First-principles data

HSE06 run on BaLa2Ir [R-3m], +1% biaxial strain in the (0001) plane finished: cell volume per atom = 42.4 Å^3/atom
SCAN run on HfZrNi2Au2Al2 [P3m1] finished: N(E) within ~0.2 eV of EF = 0.442 states/eV per atom
PBEsol run on Hf5Ge3 [P63/mcm], at 8 GPa finished: calculated VBM–CBM gap = 0.00 eV; vs measured: Hf5Ge3 (P63/mcm) at ambient pressure: band gap 0 eV (metallic, no gap)
r2SCAN run on CoAl2SO8 [Cmmm], -0.8% biaxial strain in the (001) plane finished: maximum site-projected spin moment = 0.759 μB, strain energy = 1.833 meV per atom, average in-plane normal stress (+ tensile, − compressive) = -3.869 GPa
MACE-MPA-0 (machine-learned potential) run on WMoSi3C5 [R3m], -1.5% biaxial strain in the (0001) plane finished: strain energy = 5.430 meV per atom, average in-plane normal stress (+ tensile, − compressive) = -5.252 GPa
SevenNet-l3i5 (machine-learned potential) run on ordered Si0.5Ge0.5S2 [I-4], -2% biaxial strain in the (100) plane finished: cell volume per atom = 23.6 Å^3/atom
vdW-DF3-opt1 run on ordered GeSe0.5Te0.5 [Pmn21] (remark: doubtful: it includes the strain energy of another functional's geometry) finished: E_form = -0.11 eV per atom
r2SCAN+D3(BJ) run on OsO2F4 [P61], +1% biaxial strain in the (0001) plane finished: lattice strain perpendicular to the (0001) planes = -0.315 %